Simulation summary

Q: What does PBEsol+D3(BJ) give for triclinic BeCu2SnSe3S [#1] (remark: doubtful: it includes the strain energy of another functional's geometry)?
A: The mixing energy relative to BeCu2SnSe4 and BeCu2SnS4 in the I-4 structure is 1.922 meV per atom.